First-principles data

compound; space group; case; functional; remark; result
ZnAgSr2; P4/mmm; neutral vacant Ag site, 32-site supercell, all Δμ = 0 relative to the elemental phases; r2SCAN+SOC; doubtful: it includes the strain energy of another functional's geometry; ΔEf 0.52 eV
Ga6InP3As4; R3m; neutral P antisite on the Ga site (site 4 of 6), periodic cell with 42 atoms; HSE06; -; "calculated HOMO-LUMO energy gap ΔEHL 0.461 eV; M_tot per cell 0.000 μ_B; largest local magnetic moment (spin contribution) 0.000 μ_B"
Ge6Si3C; I-4m2; Sn substitutional on C, site fraction 1/5; SevenNet-l3i5 (machine-learned potential); -; energy of substitution -2.35 eV
Al6CuNiPt2; Cm; Mn substitutional on Pt (next to 8 Al, 2 Cu and 1 Pt), site fraction 1/6; MS-PBEl; -; DOS within ~0.4 eV of EF 0.292 states/eV per atom
D022 Pd3Ta; -; Sc substitutional on Pd (site 1 of 2), site fraction 1/27; optB88-vdW; -; DOS within ~0.4 eV of EF 0.477 states/eV per atom
Ga4InP5(11-20) surface; R3m; 3.9 Å thick film; HSE06; -; calculated Eg^dir 2.782 eV
Ga3Sr2; Cmcm; -; PBEsol; -; bulk modulus B0 39 GPa
Sn3Pt2(10-11) surface; R-3c; 11.1 Å thick film; HSE06; -; E_vac − EF 4.38 eV